First-principles data

- FeMo<sub>2</sub>B<sub>2</sub> (P4/mbm), +2% strain applied along the [100] axis: PBEsol lattice constant c 3.119 angstrom, volumetric mass density 8.689 g/cc, mean nearest-neighbour (NN) spacing 2.114 angstrom, distance from molybdenum to the closest atom in its first coordination shell 2.305 angstrom, distance from molybdenum to the furthest atom in its first coordination sphere 2.320 angstrom, average transverse strain -0.601 %; vs observed: unstrained FeMo2B2 (Si2U3 type, P4/mbm): a = 5.782, c = 3.148 Å; unstrained FeMo2B2 (P4/mbm): density = 8.441 g/cm³
- α-FeBiO<sub>3</sub>, under 10 GPa pressure: HSE06 magnetization M 0.00 μ_B/atom; vs observed: FeBiO3 (perovskite): saturation moment per atom = 0.01 μB (in a saturating field, 5 K, weak ferromagnetism of canted antiferromagnet, epitaxial film, SQUID magnetometry)